Computed values

| Formula | Space group | Theory | Ionisation energy of a hydrogen-like donor [meV] | Effective Bohr radius of a hydrogenic donor [Å] | ε_static (point-charge screening) |
|---|---|---|---|---|---|
| defect stannite In2HgTe4 | - | r2SCAN+rVV10 | 6.4 | 78.1 | 14.4 |
| CaMgS2 (calcium magnesium sulfide) | R-3m | r2SCAN | 57.0 | 9.8 | 12.7 |
| Sc2In4O9 (scandium indium oxide) | P-3c1 | r2SCAN | 27.0 | 18.7 | 14.1 |
| Zn2SiSe4 | I-4 | r2SCAN | 30.9 | 24.6 | 9.5 |